A15 V3Pd [Pm-3n]
functional: r²SCAN+SOC
density of states within about 0.4 eV of the Fermi energy: 1.269 states/eV per atom

Ir₃Ru₃W₂ [Pm, monoclinic], substitutional palladium on the iridium site (site 3 of 3), 1-in-12 replacement
functional: PBEsol
density of states within about 0.4 eV of the Fermi energy: 0.543 states/eV per atom

InCuO₃ [R3m, rhombohedral], substitutional fluorine on the oxygen site (site 3 of 3), 1-in-21 replacement
functional: r2SCAN
density of states within about 0.4 eV of the Fermi energy: 0.403 states/eV per atom

Ga₂CuBa₈ [C2/m, monoclinic]
functional: HSE06
density of states within about 0.4 eV of the Fermi energy: 0.839 states/eV per atom

BiPt₁₂Mg₃ [P4/mmm, tetragonal], neutral missing magnesium atom (site 2 of 2), 32-site supercell
functional: HSE06
density of states within about 0.4 eV of the Fermi energy: 0.565 states/eV per atom

Ta₂Hf₃S₂Se₈ [Cm, monoclinic]
functional: r²SCAN+D3(BJ)
density of states within about 0.4 eV of the Fermi energy: 0.287 states/eV per atom

La6RhCo [R-3]
functional: r2SCAN
density of states within about 0.4 eV of the Fermi energy: 1.115 states/eV per atom

Pt₃Rh₈ [C2/m, monoclinic], neutral missing rhodium atom (site 2 of 4), 33-site supercell
functional: rSCAN
density of states within about 0.4 eV of the Fermi energy: 1.427 states/eV per atom

CoFe₉Mn₂ [P6̄m2, hexagonal], substitutional ruthenium on the iron site (site 1 of 5), 3.7% Ru substitution
functional: PBEsol
remark: not the ground state
density of states within about 0.4 eV of the Fermi energy: 1.288 states/eV per atom
spin polarization near the Fermi level: 3.70 %
net μ_spin per cell: 4.362 Bohr magnetons
maximum site-projected spin moment: 0.958 Bohr magnetons

In₃Ho [Pm3̄m, cubic], substitutional calcium on the holmium site, 1-in-8 replacement
functional: PBEsol
density of states within about 0.4 eV of the Fermi energy: 1.422 states/eV per atom
spin polarization near the Fermi level: -69.36 %
net μ_spin per cell: 25.2 Bohr magnetons
maximum site-projected spin moment: 3.598 Bohr magnetons

Sn₃Cu₄AgNi₄ [Cm, monoclinic], substitutional aluminum on the tin site (next to 2 Ag, 6 Cu and 4 Ni), 1-in-9 replacement
functional: r²SCAN+SOC
density of states within about 0.4 eV of the Fermi energy: 0.476 states/eV per atom

Ru₅Mo₃ [P6̄m2, hexagonal], substitutional iron on the molybdenum site (site 2 of 2), 8.33% Fe substitution
functional: r2SCAN
density of states within about 0.4 eV of the Fermi energy: 0.909 states/eV per atom